a single Hf adatom at an A step (with a square microfacet) of Pt(111) by RPBE (remark: the same calculation in r2SCAN+rVV10 missed its lab check on metal adatoms; the adatom is metastable, as it's lower once it enters or rearranges the surface) → adsorption energy at the step's foot, from the free atom (negative if bound) -8.713 eV
a single Nb adatom at a close-packed step of Cu(100) by DFT (PBEsol) (remark: the same calculation in r2SCAN+rVV10 missed its lab check on metal adatoms; the adatom is metastable, as it's lower once it enters or rearranges the surface; functionals disagree on its spin) → adsorption energy at the step's foot, from the free atom (negative if bound) -5.241 eV
a single Mg adatom at a close-packed step of Al(100) by r2SCAN+rVV10 (remark: this method missed its lab check on metal adatoms) → adsorption energy at the step's foot, from the free atom (negative if bound) -1.776 eV
Mg/Ru(0001) (single adatom, B step, triangular microfacet) by RPBE (remark: the same calculation in r2SCAN+rVV10 missed its lab check on metal adatoms) → adsorption energy at the step's foot, from the free atom (negative if bound) -2.334 eV